Pb2BiSbO8 in Cmmm / r2SCAN shifted to the HSE06 gap / long-wavelength limit of the optical refractive index n_∞ 2.69 / electronic part of the relative permittivity (ε_el) 7.23 / refractive index at 589 nm 2.11 / Δn (long-wavelength limit) 0.631 / Δn at 589 nm 1.958 / direct optical absorption onset E_onset at 1 μm⁻¹ 1.44 eV
EuV2O6(IO3) in Pbcm / r²SCAN / energy above the hull (EAH) 8 meV atom⁻¹ / cohesive energy (E_coh) 5.05 eV/atom / density 4.86 g cm⁻³ / formation energy with SOC -2.105 eV/atom